Calculated properties

compound; symmetry; functional; remark; result; lab value
PdSe₂S₄Cl₂; P-1; r2SCAN+rVV10; -; "average volume of palladium atoms by Bader partitioning 19.2 Å³; average volume of selenium atoms by Bader partitioning 21.7 Å³; average volume of sulfur atoms by Bader partitioning 24.6 Å³; average volume of chlorine atoms by Bader partitioning 28.1 Å³"; -
Tl₂Ba₂USe₆; C2/m; r2SCAN+rVV10; -; "EFG Vzz (U) 2.76 ×10²¹ V/m²; electric field gradient asymmetry η at the uranium nucleus 0.20"; -
TaV5Mo6; Immm; r²SCAN; -; "distance between the nearest vanadium and molybdenum atoms 2.62 Å; distance between the nearest tantalum and molybdenum atoms 2.70 Å"; -
Y₆PdAs₂Se₃; C2/m; r²SCAN; -; N(EF) 0.49 per eV per atom; -
Tl₂MnHf₂S₆; C2/m; r2SCAN shifted to the HSE06 gap; -; "n∞ 2.67; ε∞ 7.15; n(589 nm) 2.98; Δn(λ → ∞) 0.046; birefringence value (Δn) at λ = 589 nm 0.090; direct absorption edge (α = 1 μm⁻¹) 2.35 eV"; -
CaYRu₂Si₄; Pm; r²SCAN; -; "EFG Vzz (Ca) 0.21 ×10²¹ V/m²; electric field gradient asymmetry η at the calcium nucleus 0.67; modulus of the calcium nuclear quadrupole coupling e²Qq/h 0.207 MHz; highest nuclear quadrupole resonance frequency of calcium 0.042 MHz; EFG Vzz (Y) 1.03 ×10²¹ V/m²; electric field gradient asymmetry η at the yttrium nucleus 0.27"; -
La₃Cu₂Zn₂Si₄; Immm; r²SCAN; -; "modulus of the zinc nuclear quadrupole coupling e²Qq/h 12.0 MHz; highest nuclear quadrupole resonance frequency of zinc 3.48 MHz"; -
Ba₂HoUO₆; I4/m; HSE06; 4f levels left out; calculated minimum direct band gap 4.03 eV; -
Ti₂MoSi₂; P4/mbm; r²SCAN; -; "average volume of titanium atoms by Bader partitioning 10.0 Å³; average volume of molybdenum atoms by Bader partitioning 18.8 Å³; average volume of silicon atoms by Bader partitioning 17.4 Å³"; -
Y₃CoRh; P2₁/m; r²SCAN; -; bulk modulus B0 67 GPa; -
Sr₂RhPt₃As₄; P-4m2; r²SCAN; -; "interband part of Im ε(ω) at a photon energy of 0.5 eV 44; interband part of Im ε(ω) at a photon energy of 0.75 eV 30; interband part of Im ε(ω) at a photon energy of 1 eV 24; interband part of Im ε(ω) at a photon energy of 1.25 eV 22; interband part of Im ε(ω) at a photon energy of 1.5 eV 20; interband part of Im ε(ω) at a photon energy of 2 eV 11"; -
C₈H₁₄O₂N₂; P-1; r2SCAN+rVV10 shifted to the HSE06 gap; -; "direct absorption edge (α = 1 μm⁻¹) 6.54 eV; calculated optical absorption onset relative to Eg 0.31 eV; direct absorption edge (α = 10 μm⁻¹) 6.77 eV; coefficient of direct absorption for 589 nm light 0.00 per μm; limiting efficiency of a 0.5-micrometre-thick solar cell based on the direct absorption spectrum 0.0 %"; -
C₇H₉Cl₂GaN; C2/m; r2SCAN+rVV10; -; "occupation n_4p per Ga atom 1.2; occupied Ga 4p band centre relative to the VBM -2.43 eV; occupation n_2p per C atom 2.8; occupied C 2p band centre relative to the VBM -4.55 eV; occupation n_3p per Cl atom 5.5; occupied Cl 3p band centre relative to the VBM -1.67 eV"; -
Sc₂TiPt₂In₃; Amm2; r²SCAN; -; "occupation n_5s per In atom 1.1; centre of gravity of the occupied In 5s states with respect to the Fermi energy -6.01 eV; occupation n_5p per In atom 2.4; centre of gravity of the occupied In 5p states with respect to the Fermi energy -3.02 eV"; -
LaAgAuSi2; I-4m2; r²SCAN; -; ΔHf -0.61 eV/atom; -
RhPt₃Ga₂; Pmc2₁; r²SCAN; -; "occupation n_4d per Rh atom 8.4; centre of gravity of the occupied Rh 4d states with respect to the Fermi energy -2.25 eV; occupation n_5d per Pt atom 9.0; centre of gravity of the occupied Pt 5d states with respect to the Fermi energy -3.49 eV; occupation n_4s per Ga atom 1.1; centre of gravity of the occupied Ga 4s states with respect to the Fermi energy -7.67 eV"; -
Cs₂RbIrO₆; Fm-3m; r2SCAN with spin–orbit coupling; -; "SO split-off energy 0.018 eV; SOC-induced valence-band spin splitting 0.00 meV; spin-splitting coefficient αVB 0.00 eV Å; conduction-band spin splitting 0.00 meV; linear spin-splitting coefficient of the conduction band 0.00 eV Å"; -
C7H4FO5PZn2; P21/c; r2SCAN with spin–orbit coupling; -; "SOC-induced valence-band spin splitting 0.00 meV; spin-splitting coefficient αVB 0.00 eV Å; conduction-band spin splitting 0.00 meV; linear spin-splitting coefficient of the conduction band 0.00 eV Å"; -
Y₃Pt₄Al₇; C2/m; r²SCAN; -; "elastic modulus c44 74.6 GPa; elastic modulus c55 35.7 GPa; elastic modulus c66 50.2 GPa; elastic modulus c15 -7.5 GPa; elastic modulus c25 -3.2 GPa; elastic modulus c35 2.1 GPa"; -
CoPtNpO₆; P-31c; r2SCAN+U; -; "distance between the nearest platinum and oxygen atoms 2.02 Å; distance between the nearest neptunium and oxygen atoms 2.08 Å; distance between the nearest cobalt and oxygen atoms 2.10 Å"; -
LiB₁₃C₂; Imma; r2SCAN shifted to the HSE06 gap; -; "direct absorption edge (α = 1 μm⁻¹) 3.87 eV; calculated optical absorption onset relative to Eg 0.48 eV; direct absorption edge (α = 10 μm⁻¹) 4.09 eV; coefficient of direct absorption for 589 nm light 0.00 per μm; limiting efficiency of a 0.5-micrometre-thick solar cell based on the direct absorption spectrum 0.2 %"; -
Ca₂RhAg; Fm-3m; r²SCAN; -; V/N 21.9 Å³/atom; -
Y₂MgPt₂; P4/mbm; r²SCAN; -; "ħω_p 4.04 eV; RMS Fermi velocity 4.65 ×10⁵ m/s; ρ0λ product 15.7 ×10⁻¹⁶ Ω m²; lowest free-carrier plasma energy 3.37 eV; maximum plasma frequency 4.33 eV; ρλ along the most favorable axis 14.9 ×10⁻¹⁶ Ω m²"; -
Ba3Bi2ScO9; P-3m1; r²SCAN; -; ΔHf -2.42 eV/atom; -
Y2GaSn; Amm2; r²SCAN; -; "interband part of Im ε(ω) at a photon energy of 3 eV 12; interband part of Im ε(ω) at a photon energy of 5 eV 11"; -
Ba₂Sr₃Al₅Sn; P-6m2; r²SCAN; -; N(EF) 0.24 per eV per atom; -
YI₂; R3m; r2SCAN+rVV10; -; "valence-band hole effective mass within the ab plane 2.9 m_e; c-axis hole mass mh,c 2.9 m_e"; -
Hf3Ni4Ge2Si2; Immm; r²SCAN; -; "elastic modulus c11 324 GPa; elastic modulus c12 125 GPa; elastic modulus c13 101 GPa; elastic modulus c22 310 GPa; elastic modulus c23 94.2 GPa; elastic modulus c33 352 GPa"; -
MgMnSi₂O₆; C2/c; r2SCAN+U shifted to the HSE06 gap; -; "n∞ 1.65; ε∞ 2.73; n(589 nm) 1.67; Δn(λ → ∞) 0.011; birefringence value (Δn) at λ = 589 nm 0.011; V-number 65"; MgMnSi2O6 (kanoite, P21/c): refractive index 1.717 (at 589 nm, middle principal value, natural, Mn1.02Mg0.88Fe0.10)
Zn₂NiTeO₆; C2/c; r2SCAN+U; -; "average volume of zinc atoms by Bader partitioning 9.7 Å³; average volume of nickel atoms by Bader partitioning 8.5 Å³; average volume of tellurium atoms by Bader partitioning 8.6 Å³; average volume of oxygen atoms by Bader partitioning 12.0 Å³"; -
Rb₃CoO₂; Pnma; HSE06; -; calculated minimum direct band gap 2.77 eV; -
Sr₂MgPd₄Zn₃; P-4m2; r²SCAN; -; "average partial charge on strontium by Bader partitioning 1.40 e; average partial charge on magnesium by Bader partitioning 1.47 e; average partial charge on palladium by Bader partitioning -1.09 e; average partial charge on zinc by Bader partitioning 0.03 e"; -